SevenNet-l3i5 (machine-learned potential) gives substitutional F on the C site (site 3 of 3) in Ti<sub>8</sub>C<sub>5</sub> [R-3m] (1 in 10) a substitution energy of -1.82 eV.
r2SCAN gives Au substituting for Pt (site 2 of 8) in Pt2GeSi [Pm] (1 in 16) a density of states within about 0.4 eV of the Fermi energy of 0.261 states/eV per atom.
PBE gives Pb<sub>4</sub>C<sub>3</sub>Ge [P3m1] an a-axis length of 3.918 Å, a c of 13.44 Å, a mass per unit volume of 8.712 g cm⁻³, an average nearest-neighbor distance ⟨d<sub>NN</sub>⟩ of 2.384 Å and a shortest interatomic distance of 2.316 Å.
GLLB-SC gives alpha-Ga<sub>2</sub>O<sub>3</sub> a theoretical largest energy gap near the Fermi level of 4.873 eV and a theoretical occupied-unoccupied gap of 4.873 eV. When Ga2O3 (R-3c) is measured, the band gap is 5.1 eV (α, corundum).
PBE predicts that TiTaSi<sub>2</sub> [Cmmm] has an average volume per atom of 15.3 Å³/atom.
BLYP gives a (11-20)-oriented surface of In<sub>2</sub>PAs [P3m1] (4.2 Å film) an electron affinity of 3.33 eV.
PBE predicts that Sn<sub>3</sub>Rb<sub>2</sub>CsI<sub>9</sub> [P-3m1] has an E<sub>f</sub> of -1.04 eV atom⁻¹.
PBE gives Mo<sub>2</sub>TiHfO<sub>8</sub> [P2] a density of states within about 0.4 eV of the Fermi energy of 0.429 states/eV per atom and a spin polarisation in the vicinity of the Fermi level of 75.67 %.
PBEsol predicts that C54 TiSi2 [Fddd] has a density of states within about 0.4 eV of the Fermi energy of 0.351 states/eV per atom.
LDA gives a 2D slab of GaInO<sub>2</sub> [P3m1] (4 layers) a density of states within about 0.2 eV of the Fermi energy of 0.125 states/eV per atom.
PBE+D3(BJ) predicts that a 2D slab of Sb<sub>4</sub>S<sub>3</sub>Se<sub>3</sub> [P2/m] (2 layers) has a directionally averaged hole effective mass (harmonic mean) of 0.325 m_e.
PBEsol gives the (010) surface of orthorhombic NiGe [Pnma] (6.9 Å film) an average nearest-neighbor distance ⟨d<sub>NN</sub>⟩ of 2.321 Å, a film thickness measured between the outermost atomic centers of 5.227 Å and a shortest interatomic distance of 2.308 Å.
rigid-ion Morse (force field) gives Ti<sub>2</sub>SrBaO<sub>6</sub> [R3m] (remark: doubtful) an average volume per atom of 12.5 Å³/atom.
PBEsol predicts that a (010)-oriented surface of Ag<sub>3</sub>Na<sub>2</sub>Cl<sub>5</sub> [C2/m] (7.9 Å film) has an average nearest-neighbor distance ⟨d<sub>NN</sub>⟩ of 2.568 Å, a film thickness measured between the outermost atomic centers of 6.451 Å and a shortest interatomic distance of 2.385 Å.
PBEsol predicts that zircon-type ScPO<sub>4</sub> has an E<sub>f</sub> of -3.02 eV atom⁻¹.
WC predicts that a neutral N vacancy (site 1 of 2) in β-Ge3N4 [P63/m] (28-atom cell, N-rich) (remark: doubtful: it includes the strain energy of another functional's geometry) has an E<sub>f</sub> of 2.58 eV.
PBE+D3(BJ) gives a sheet of Bi4Sb2Te9 [C2/m] (1 layer) a theoretical E<sub>g</sub> of 0.85 eV.
PBE+D3(BJ) predicts that W<sub>4</sub>S<sub>5</sub>Te<sub>3</sub> [P3m1] has a theoretical occupied-unoccupied gap of 0.000 eV.
PBE predicts that the (10-10) surface of Sc2InGaO6 [P-3m1] (5.8 Å film) has an electron affinity of 4.36 eV.
r2SCAN+rVV10 predicts that a 2D slab of SnGeS<sub>4</sub> [P2/m] (3 layers) has an electron affinity of 5.65 eV.
PET-OMAD-S (machine-learned potential) predicts that Hf3Zr5C2N6 [Pm] has an average volume per atom of 11.9 Å³/atom.
PBE gives a (100)-oriented surface of TiSi [Cmmm] (9.0 Å film) (remark: doubtful: it includes the strain energy of another functional's geometry) a specific surface energy of 1.48 J/m^2.
PBEsol predicts that a (100)-oriented surface of Cu<sub>5</sub>Pt [C2/m] (12.9 Å film) has a total DOS at the Fermi energy of 0.365 states/eV per atom.
PBEsol predicts that ZnMgSr<sub>4</sub>N<sub>4</sub> [Cmmm] (remark: doubtful: it relaxed to a cell whose proportions differ from the given one's by over 8%) has a bulk modulus K of 69 GPa.
WC predicts that a (110)-oriented surface of W [Im-3m] (11.2 Å film) (remark: doubtful: it includes the strain energy of another functional's geometry) has a specific surface energy of 3.54 J/m^2. In the lab, W (Im-3m) shows a mean surface energy of 2.9 J/m².
PBEsol gives a (11-20)-oriented surface of 1T-PdTe<sub>2</sub> (10.1 Å film) an average nearest-neighbor distance ⟨d<sub>NN</sub>⟩ of 2.623 Å, a film thickness measured between the outermost atomic centers of 8.026 Å and a shortest interatomic distance of 2.609 Å.
PBE gives a (110)-oriented surface of beta-cristobalite SiO<sub>2</sub> [I-42d] (7.1 Å film) an electron affinity of 3.98 eV. Experimentally, SiO2 (amorphous) has an electron affinity of 0.9 eV (300 K, approximate).
WC gives TiZr<sub>2</sub>HfSO<sub>7</sub> [C2] a CBM effective mass of 0.86 m_e.
r2SCAN gives InAgTe<sub>2</sub> [P-4m2] a Hill-averaged shear modulus G<sub>H</sub> of 13.97 GPa, a Young's modulus (Voigt–Reuss–Hill average) of 37.74 GPa, an elastic constant C<sub>11</sub> of 65.86 GPa, an elastic constant C<sub>12</sub> of 24.34 GPa, an elastic constant C<sub>13</sub> of 36.00 GPa and an elastic constant C<sub>33</sub> of 54.13 GPa.
PBE gives Sn<sub>3</sub>ZrLa<sub>2</sub>K<sub>2</sub>O<sub>12</sub> [I4mm] an E<sub>f</sub> of -2.37 eV atom⁻¹.
LDA predicts that substitutional In on the Mg site (next to 10 Mg and 2 Sb) in CuMg<sub>6</sub>Sb [Amm2] (8.33% In) has a density of states within about 0.4 eV of the Fermi energy of 0.356 states/eV per atom.
LDA predicts that a 2D slab of 2H-SnS<sub>2</sub> [P-3m1] (3 layers) has a theoretical E<sub>g</sub> of 1.32 eV. Experiment gives SnS2 (P-3m1) a band gap of 2.27 eV (monolayer).